MS-B86bl run on orthorhombic silicon phosphide (SiP) (Pnnm) finished: median optical transition energy = 4.339 eV